{"compound": "O4Pt2Si", "space_group": "Fd-3m", "method": "DFT-PBEsol", "formation energy from the elements [eV atom⁻¹]": -0.66}
{"compound": "HfZrTiO6", "space_group": "P3m1", "method": "DFT-PBEsol", "remark": "doubtful: it includes the strain energy of another functional's geometry", "formation energy from the elements [eV atom⁻¹]": -3.27}
{"compound": "B6N5P", "space_group": "Cm", "method": "MACE-MPA-0 (machine-learned potential)", "formation energy from the elements [eV atom⁻¹]": -0.72}
{"compound": "S4Se3Zn7", "space_group": "R3m", "system": "R3m order with 43% unlike pairs", "method": "DFT-PBE", "formation energy from the elements [eV atom⁻¹]": -0.75}
{"compound": "ZrTaC", "space_group": "R3m", "method": "DFT-PBEsol", "formation energy from the elements [eV atom⁻¹]": -0.59}
{"compound": "cubic antiperovskite Ca3GeO", "space_group": "Pm-3m", "method": "DFT-PBEsol", "formation energy from the elements [eV atom⁻¹]": -1.63}
{"compound": "perovskite F3NaNi", "method": "PBE+U", "formation energy from the elements [eV atom⁻¹]": -2.63}
{"compound": "rocksalt LaP", "space_group": "Fm-3m", "method": "rSCAN", "remark": "doubtful: it includes the strain energy of another functional's geometry", "formation energy from the elements [eV atom⁻¹]": -1.81, "expt.": "formation enthalpy -72.2 kcal/mol (NaCl type)"}